First-principles data

compound; space group; system; theory; remark; energy of formation [eV per atom]
NbSe4; P4/mcc; -; PET-OMat-S (machine-learned potential); -; -0.54
ZrTe; P4/nmm; sheet, 1 layer; vdW-DF3-opt2; -; -0.76
monoclinic Pb₄SeS₂; C2/m; -; r2SCAN; -; -0.44
orthorhombic Ba₆AlIn₃O₁₂; Amm2; -; PBEsol; -; -2.42
monoclinic Pb₃Sn₃SeTe₅; P2/m; -; LDA; doubtful: it includes the strain energy of another functional's geometry; -0.33
monoclinic Nb₄Pd₇Pt₅; Cm; -; PET-OMat-S (machine-learned potential); -; -0.56
cubic ordered Ta₀.₇₅Nb₀.₂₅Ru₃; Im3̄m; -; LDA; doubtful: it includes the strain energy of another functional's geometry; -0.15
trigonal V₈Ga₂C₃N₃; P3̄m1; -; HSE06; -; -0.79